Computed values

crystal & space group & case & functional & remark & result \\
\hline
Ti$_{2}$Ta$_{2}$PN$_{3}$ & No. 139 & - & LDA & - & electronic DOS in a window of about ±0.4 eV centered on the Fermi energy 0.511 states/eV per atom \\
cubic TiH$_{2}$ & - & - & PBEsol & - & electronic DOS in a window of about ±0.4 eV centered on the Fermi energy 0.455 states/eV per atom \\
GaIn$_{3}$GeTe$_{5}$ & No. 5 & point defect Bi$_\text{Te}$ (site 5 of 5), 1 in 15 & r2SCAN & - & electronic DOS in a window of about ±0.4 eV centered on the Fermi energy 0.369 states/eV per atom \\
NbTiSr$_{2}$O$_{6}$ & No. 87 & point defect Sc$_\text{Sr}$, 1 in 6 & PBEsol & - & electronic DOS in a window of about ±0.4 eV centered on the Fermi energy 0.310 states/eV per atom \\
NiFe$_{2}$OsB$_{4}$ & No. 6 & - & MS2 & - & electronic DOS in a window of about ±0.4 eV centered on the Fermi energy 0.432 states/eV per atom; spin polarisation in the vicinity of the Fermi level -19.61 %; largest on-site spin moment 1.802 μ_B \\
Mn$_{3}$VO$_{8}$ & No. 166 & - & PBE & - & electronic DOS in a window of about ±0.4 eV centered on the Fermi energy 0.306 states/eV per atom; spin polarisation in the vicinity of the Fermi level 35.08 %; largest on-site spin moment 2.842 μ_B \\
ordered TiTe$_{0.25}$S$_{0.75}$ & No. 187 & point defect V$_\text{S}^{0}$ (site 1 of 2), 32-atom cell & PBE & - & electronic DOS in a window of about ±0.4 eV centered on the Fermi energy 0.786 states/eV per atom \\
MoTi$_{5}$N$_{6}$ & No. 12 & - & BLYP & - & electronic DOS in a window of about ±0.4 eV centered on the Fermi energy 0.459 states/eV per atom \\
Zr$_{2}$CS MAX phase & No. 194 & - & rSCAN & doubtful: the average over energy may be far from the value at the Fermi level itself, and can even change the other way & electronic DOS in a window of about ±0.4 eV centered on the Fermi energy 0.229 states/eV per atom \\
Al6N5P & P3m1 & - & r²SCAN+rVV10 & - & electronic DOS in a window of about ±0.4 eV centered on the Fermi energy 0.065 states/eV per atom \\
WHfO$_{4}$ & No. 65 & point defect Mo$_\text{W}$, 1 in 4 & PBEsol & - & electronic DOS in a window of about ±0.4 eV centered on the Fermi energy 0.491 states/eV per atom; spin polarisation in the vicinity of the Fermi level -15.32 %; largest on-site spin moment 2.027 μ_B \\
C15 Ir$_{2}$Ca & No. 227 & point defect Ir$_\text{Ca}^{0}$, 24-atom cell & PBEsol & - & electronic DOS in a window of about ±0.4 eV centered on the Fermi energy 0.950 states/eV per atom \\
MoNbS$_{2}$Se$_{2}$ & No. 156 & - & GFN1-xTB (tight binding) & doubtful: it relaxed to a cell whose proportions differ from the given one's by over 8% & electronic DOS in a window of about ±0.4 eV centered on the Fermi energy 0.525 states/eV per atom \\
Fe8CN & Fm-3m & Ni substituting for Fe (14-fold site), 12.5% Ni & PBEsol & - & electronic DOS in a window of about ±0.4 eV centered on the Fermi energy 0.910 states/eV per atom; spin polarisation in the vicinity of the Fermi level -24.97 %; total spin moment per cell 16.31 μ_B; largest on-site spin moment 2.942 μ_B \\
LaB$_{12}$ & No. 225 & - & WC & - & electronic DOS in a window of about ±0.4 eV centered on the Fermi energy 0.087 states/eV per atom \\
Pt$_{6}$ZrCa & No. 123 & point defect V$_\text{Pt}^{0}$ (next to 8 Pt and 4 Zr), 32-atom cell & PBE & doubtful & electronic DOS in a window of about ±0.4 eV centered on the Fermi energy 0.613 states/eV per atom \\